DFT results

an O vacancy near the interface of amorphous Al2O3 on one-layer WSe2 (4.9 Å into the amorphous Al2O3 from interface 2, at a site bonded to 3 Al) was studied in HSE06+D3(BJ) (remark: one site in one model; a metastable level; this method missed its lab check), where its (+1/0) charge transition level above the VBM of monolayer WSe2 equals 0.59 eV, its EC − ε(+1/0) for monolayer WSe2 equals 1.16 eV, its Fermi level above the amorphous Al2O3 VBM at which charge states +1 and 0 have equal formation energy equals 2.89 eV and its E_CBM(a-Al2O3) − ε(+1/0) equals 2.55 eV.
Within r2SCAN+rVV10, the reaction Ti(OiPr)4 → Ti(OiPr)3* + OiPr* (dissociative adsorption) on bare ZrO2(-111) (monoclinic) (1.33 nm² cell) (remark: the saddle covers only a later part of the step) is found to have a ZPE correction to the activation energy relative to the adsorbed state of -0.03 eV and a zero-point energy correction to the transition-state energy relative to the separated reactants of -0.01 eV.
isolated Pd(ads) at step B (triangular microfacet) of Ir(111) was studied in RPBE (remark: the same calculation in r2SCAN+rVV10 missed its lab check on metal adatoms), where its adsorption energy at the base of the step, with respect to an isolated atom (negative means binding) equals -3.488 eV.
Within ωB97X-D3(BJ), the gas-phase oxidative addition RhCl(PF3) + CH3OH → RhH(CH3O)Cl(PF3) is found to have a distance in the product between the formerly bonded O and H atoms of 2.58 Å, a Mayer bond order of the broken O-H bond in the product of 0.02, a length of the newly formed Rh–O bond in the product of 1.89 Å, a Mayer bond order of the new Rh-O bond in the product of 0.81, a length of the newly formed Rh–H bond in the product of 1.50 Å and a Mayer bond order of the new Rh-H bond in the product of 0.91.
An In atom (with a share of the trapped electrons; neighbours O at 2.07, 2.07, 2.23 and 2.47 Å; nearest metal In at 2.84 Å; 1.63 Å from the defect) at an O vacancy with one H 2.1 Å away (charge -1; as H on metal; the missing O was bonded to 3 In; the metals nearest to the vacant site are In at 1.6 Å, In at 1.8 Å, In at 2.1 Å, In at 3.6 Å and In at 3.8 Å) in amorphous-phase In2O3 was studied in r2SCAN (remark: such values missed their lab check, which had only other elements; a learned potential made the glass; it may ionize in a larger cell; metals trap two of the electrons, and in HSE06 such forms are almost never as stable as charge +1), where its ¹¹⁵In nuclear quadrupole coupling constant (C_Q) equals 253 MHz and its electric field gradient asymmetry parameter equals 0.42.
a single C atom inserted into amorphous MoN (in one cell, at the highest saddle of the easiest endless path, with nearby atoms N 1.95, N 1.97, Mo 2.01, Mo 2.10, Mo 2.15 Å away, without zero-point energy) was studied in PBEsol on rescaled r2SCAN geometries (remark: not checked against measurements; for H in metallic glasses such barriers are mostly above the measured ones; a learned potential made the glass), where its activation energy for carbon permeation per atom, relative to diamond equals 3.32 eV.
diffusion of Nb along the Σ3 (111) symmetric tilt grain boundary with a [1-10] tilt axis in bcc Mo was studied in r2SCAN (remark: this method missed its lab check), where its activation energy for diffusion along [1-10] (including any defect formation energy) equals 2.32 eV, its activation energy for diffusion along [11-2] (including any defect formation energy) equals 2.32 eV, its change in diffusion activation energy from bulk to boundary (direction of lowest activation energy) equals -2.12 eV and its Ea,gb(min) − Ea,bulk + ΔE_seg equals -2.17 eV.
The reaction N-Si(SiCl3)Cl2* + NH2 → N-Si(SiCl3)Cl(NH2)* + Cl (ligand's substitution by a radical; following N-H* + Si2Cl6 → N-Si(SiCl3)Cl2* + HCl; the grafted Si is bonded to one NH of the surface; SiCl3 = trichlorosilyl) on β-Si3N4(0001) with NH2 at 6.0 × 10¹⁴ cm⁻² and NH at 6.0 × 10¹⁴ cm⁻² (1.50 nm² cell) was studied in HSE06-D3(BJ)//r2SCAN+rVV10 (remark: not checked against measurements), where its energy of the separated products relative to the separated reactants equals 0.05 eV.
An O atom (neighbours Ga at 1.85 Å (which has 4 O), Ga at 1.92 Å (4 O), Ga at 1.97 Å (4 O); 1.42 Å from the defect) at an O vacancy (charge +2; the missing O was bonded to 3 Ga; nearest metals Ga at 2.0 Å, Ga at 2.2 Å, Ga at 2.2 Å, Ga at 3.1 Å and Ga at 3.6 Å) in gallium zinc oxide (amorphous, 5 Ga per 1 Zn) was studied in LAK ΔSCF on r2SCAN geometries (remark: not checked against measurements; a learned potential made the glass; without the cell's charged background, about 0.2 eV higher per unit of positive charge), where its O 1s core-level shift (CLS) from the mean O binding energy in the pristine film equals 0.84 eV.
The Ge_i defect in cubic NZr (Fm-3m) was studied in r2SCAN (remark: not checked against measurements; it pushes an atom of N off its site), where its heat of solution of Ge from bulk germanium equals 8.10 eV.
near-interface N_O plus H in an a-Al2O3/a-In3GaZn2O8 stack (0.1 Å into the amorphous In3GaZn2O8 from interface 1) was studied in r2SCAN (remark: one site in one model; not checked against measurements), where its energy gain on capture of a free H atom (positive if bound) without change of the charge state +1 equals 3.48 eV, its energy gain on capture of a free H atom (positive if bound) without change of the charge state 0 equals 4.42 eV and its energy required to remove the H atom to a free atom, with the Fermi level at the CBM of amorphous In3GaZn2O8 equals 4.04 eV.
Within r2SCAN+rVV10, MoCl5 on the Ge(100)-(2×1):H surface, one H on every dimer atom (coverage 0.78 per nm², intact) (remark: the gap nearly closes, so it's sensitive to the cell and method) is found to have a q_ads (Bader, net) of -0.52 e, a VL shift upon adsorption of 1.12 eV and an absolute Hirshfeld spin moment of the adsorbate of 1.38 μ_B.
N on O's site next to Sr on Hf's site in HfO2 (Pca21) (charge 0, spin 1/2, on the O site with 3 Hf at a mean 2.10 Å, about C1 symmetry, nucleus: Sr with 7 O at 2.34 to 2.92 Å and 1 N at 2.71 Å, part of the defect, 2.71 Å from the atom with the most spin) was studied in DD-PBE0 on HSE06 geometries (remark: the electron may be partly the host's own; the isotropic part lacks core polarization), where its a_iso(⁸⁷Sr) equals 0.41 MHz and its axial hyperfine constant b(⁸⁷Sr) (with A∥ = a + 2b) equals -0.34 MHz.
Within r2SCAN, a Ga atom (neighbours O at 1.91, 1.91, 1.91 and 2.12 Å; H at 1.67 Å; nearest metal In at 3.13 Å; 1.67 Å from the defect) at an O vacancy holding two H (charge 0; as two H on metals; the missing O was bonded to 1 In and 2 Ga; nearest metals Ga at 1.9 Å, Ga at 2.0 Å, In at 2.5 Å, In at 3.1 Å and In at 3.3 Å) in indium gallium oxide (amorphous, 2 In per 1 Ga) (remark: not checked against measurements; a learned potential made the glass; with the core hole its sign may differ) is found to have an initial-state chemical shift of the Ga 1s binding energy from its mean in the defect-free film of 0.11 eV and an initial-state Ga 1s core-level binding energy shift relative to the same atom in the defect-free structure of 0.45 eV.
Within HSE06, the H_i-Zn_Al associate in AlN (charge +1, spin 1/2, about Cs symmetry, nucleus: Al with 4 N at 1.88 to 1.90 Å, 4.94 Å from the atom with the most spin, mean of 2 alike) (remark: rough, as it's sensitive to the k-mesh; the isotropic part lacks core polarization) is found to have an isotropic hyperfine parameter a for ²⁷Al of -6.30 MHz and a ²⁷Al anisotropic hyperfine constant b (A∥ = a + 2b) of 1.67 MHz.
Within r2SCAN, a single Cl atom inserted into amorphous TaC (in one cell, at the highest saddle of the easiest endless path, with nearby atoms Ta 2.36, Ta 2.39, Ta 2.44, C 2.50, C 2.50, Ta 2.86, Ta 2.97 Å away) (remark: a learned potential made the glass) is found to have a Bader charge on Cl of -0.77 e, an approximate partial atomic volume of chlorine of 27.9 Å3 and a Δr_max over all host atoms (found for C) of 1.96 Å.
Within rev-vdW-DF2, CH2N adsorbed on Si-terminated Mo3Si(110) precovered with 11.8 N per nm² (1.35 nm² cell) (remark: the surface itself rearranges; the layer rearranges into a higher form than its reference, and a lower one may exist; the layer has a lower arrangement that the search missed; may include a further rebuilding of the surface) is found to have a total net Bader charge summed over the adsorbate atoms of -0.75 e, a change in work function due to adsorption of -0.30 eV and a wavenumber of the stiffest harmonic adsorbate mode of 2972 1/cm.
The V_N-Sn_Ga associate in GaN (charge +1, spin 1/2, about C1 symmetry, nucleus: N with 3 Ga at 1.95 Å and 1 Sn at 2.10 Å, 5.05 Å from the atom with the most spin) was studied in PBEsol on HSE06 geometries, where its isotropic ¹⁴N hfcc equals 24.7 MHz, its ¹⁴N anisotropic hyperfine constant b (A∥ = a + 2b) equals 1.98 MHz, its CQ(¹⁴N) equals 0.66 MHz and its spin-up minus spin-down electron count in the atom's Voronoi cell equals 0.047 electrons.
Within DD-PBE0 on HSE06 geometries, the Hf_Y-Ca_Y associate in C-type O3Y2 (charge -1, spin 1/2, on the Y site with 6 O at a mean 2.28 Å and the Y site with 6 O at a mean 2.28 Å, about C1 symmetry, nucleus: Y with 6 O at 2.27 to 2.35 Å, with the most spin) (remark: hardly checked against measurements for such a metal; the orbital term is left out, and may be large; the isotropic part lacks core polarization) is found to have a ⁸⁹Y Fermi contact coupling a_iso of -45.5 MHz and an axial component b of the ⁸⁹Y hyperfine tensor (where A∥ = a + 2b) of -2.12 MHz.
F on O's site next to F on O's site in HfSiO4 (I41/amd) (charge +1, spin 1/2, about C2 symmetry, nucleus: Hf with 8 O at 2.11 to 2.31 Å, 5.52 Å from the atom with the most spin, mean of 2 alike) was studied in PBEsol on HSE06 geometries (remark: this charge is never the stable one; the isotropic part lacks core polarization), where its A_iso(¹⁷⁷Hf) equals 3.33 MHz and its ¹⁷⁷Hf dipolar HFC A_dip (A∥ = A_iso + 2A_dip) equals 0.15 MHz.
Within r2SCAN with HSE06 band edges, the P_Al defect in cubic Al8As7Sb (F-43m) (an ordered alloy, on the 16e site with 3 As + 1 Sb neighbours at a mean 2.49 Å) (remark: such peaks were too low in GaN) is found to have an emission peak energy for radiative electron capture in charge state +2 of 0.77 eV.
the cleavage of the Zr–O bond by HF in water for the Zr(OH)3-OZr(OH)3 cluster model of ZrO2 (6 further explicit waters, etchant at 1 mol/L, a path on which the metal first binds the new group) was studied in PBE0-D3(BJ)/SMD//B3LYP-D4 (remark: this method missed its lab check; includes the metal's uptake of water; the metal may hold too few waters; forms with a further bridge, which can be much lower, were left out), where its free energy of the pre-reaction complex with respect to the isolated reactants at 25 °C equals -79.5 kJ mol⁻¹, its Gibbs energy of activation Δ‡G for TS1 measured from the isolated reactants (formation of the Zr-F bond, 25 °C) equals -45.9 kJ mol⁻¹, its relative free energy ΔG of IM1 at 25 °C (bond still intact, new ligand other than water at the metal centre, separated reactants taken as zero) equals -102.4 kJ mol⁻¹, its ΔG(TS2, 2 H transfers) vs. separated reactants at 25 °C equals -82.7 kJ mol⁻¹, its Gibbs energy of the 2nd intermediate with respect to the infinitely separated reactants at 25 °C (bond retained, new group other than water coordinated to the metal) equals -105.0 kJ mol⁻¹ and its ΔG(TS3, 2 H transfers) vs. separated reactants at 25 °C equals -67.8 kJ mol⁻¹.
The Ca_C defect in cubic diamond (C) (neutral) was studied in PBEsol (remark: rough, as its electronic state depends on the k-points), where its Ca–C interatomic distance (2 closest C neighbours) equals 1.84 Å and its interatomic distance r(Ca–C) to the 3rd through 4th closest C atoms equals 2.05 Å.
V_Si near the SiO2/Si0.5Ge0.5(001) interface (Si0.5Ge0.5 pseudomorphic to Si) (7.9 Å into the Si0.5Ge0.5 from interface 1, at a site bonded to 2 Ge + 2 Si) was studied in TASK (remark: one site in one model; the same calculation in HSE06 missed its lab check), where its spacing of the (q/q−1) and (q+1/q) charge transition levels, U_eff = ε(q/q−1) − ε(q+1/q), at q = -1 equals 0.21 eV.